Computed values

DFT (PBEsol) gives ordered Hf$_2$NiAs$_{0.5}$P$_{0.5}$ in P$\bar{1}$ a density of states N(E) averaged over approximately E$_F$ ± 0.4 eV of 0.653 states/eV per atom and a Hf$_2$NiP–Hf$_2$NiAs mixing energy (P21/m endmembers as reference) of 2.743 meV per atom. DFT (PBEsol) predicts that a germanium-for-aluminum substitution (Ge$_{\mathrm{Al}}$) (site 4 of 4) in ordered Sc$_{0.375}$In$_{0.125}$Al$_{0.5}$N in Cm (on 1 of 8 sublattice sites) has a calculated max. energy gap near E$_F$ of 1.189 eV and a calculated E$_{gap}$ (HOMO-LUMO) of 0.000 eV. HSE06 hybrid DFT predicts that the (101) surface of Au$_8$Al intermetallic in I4/mmm (14.4 Å thick) has a density of states N(E) averaged over approximately E$_F$ ± 0.2 eV of 0.291 states/eV per atom. HISS predicts that the (010) surface of TiWNi$_2$Si$_2$ (titanium tungsten nickel silicide) in P2$_1$/m (9.0 Å thick) has a density of states N(E) averaged over approximately E$_F$ ± 0.2 eV of 0.351 states/eV per atom. DFT (PBEsol) gives the YZnAsO (11$\bar{2}$0) surface in R$\bar{3}$m (7.8 Å thick) an ionization potential of 4.19 eV. r2SCAN meta-GGA gives Sn3CdS4 in Pm-3m a cell length a of 5.722 Å, a volumetric mass density of 5.291 g/cm³, a mean nearest-neighbour distance of 2.861 Å and a Sn–neighbour distance averaged over the 6 closest atoms of 2.861 Å. r²SCAN+D3(BJ) gives Hf2Zr2TaSe10 in P-3m1 a density of states N(E) averaged over approximately E$_F$ ± 0.4 eV of 0.214 states/eV per atom. r²SCAN+D3(BJ)+SOC gives VMo intermetallic in P4/nmm (remark: doubtful: it includes the strain energy of another functional's geometry) a formation enthalpy of -0.11 eV atom⁻¹. HSE06 hybrid DFT gives the (010) surface of Mg$_2$Pt$_3$Al intermetallic in Cmmm (6.2 Å thick) a vacuum work function of 4.38 eV. r²SCAN+D3(BJ)-ATM gives a neutral sulfur-on-antimony antisite (S$_{\mathrm{Sb}}$) in SbSBr (antimony sulfobromide) in Pnma (24-atom supercell, referenced to the pure elements) (remark: doubtful: it includes the strain energy of another functional's geometry) a defect formation energy of 2.17 eV. DFT (PBEsol) predicts that SrLaAg$_2$Ge$_2$ (strontium lanthanum silver germanide) in P$\bar{3}$m1 (remark: without LO-TO splitting) has an ω$_{max}$(Γ) of 184 cm⁻¹. HSE06 hybrid DFT predicts that the (001) surface of Ta$_2$NbW$_3$Mo$_6$ intermetallic in Immm (20.1 Å thick) (remark: doubtful: it includes the strain energy of another functional's geometry) has a surface energy of 3.31 J/m².